First-principles data

At the r2SCAN+rVV10 level, PH3 adsorbed on Si(111), with one H on each top Si atom (coverage 0.87 per nm², intact) shows an adsorbate charge state from Bader charge analysis (net charge, electron gain negative) of 0.00 e and a vacuum level shift upon adsorption of 0.07 eV.